Task: estimate the HISS result for Ba6Bi3N2 in I4/mmm (+2% uniaxial strain along [110]) (remark: doubtful: it relaxed to a cell whose proportions differ from the given one's by over 8%).
Answer: computed band gap 0.00 eV

Task: estimate the HSE result for WCr2PtC in No. 123 (lattice fixed to that of WCr2PtN).
Answer: computed band gap 0.00 eV

Task: estimate the TPSSh result for C14H12O8S4 in P-1.
Answer: computed band gap 1.62 eV

Task: estimate the HSE result for K2BaIrO4 in I-4m2 (-2% biaxial strain in the (001) plane).
Answer: computed band gap 2.25 eV